First-principles data

ZrTiV3Co (R3m) by PET-OMat-S (machine-learned potential) -> bulk modulus 146 GPa